With r²SCAN+rVV10, we obtain for a free-standing (101) slab of tetragonal (P42/nmc) Hf0.5Zr0.5O2 with 2 cation layers (hkl for a 3.6 × 3.6 × 5.2 Å cell, Hf/Zr planes alternating, 4 × (O → 2 F) per face per 45 Å²) (remark: not checked against measurements; the film left that phase as it relaxed, and what it became depends on the search) an excess stress per face along the cell's 7.16 Å edge (positive if tensile) of 0.53 N/m, an excess stress per face perpendicular to the cell's 7.16 Å edge (positive if tensile) of -0.64 N/m and a magnitude of the shear excess stress per face along the cell's 7.16 Å edge of 0.78 N/m.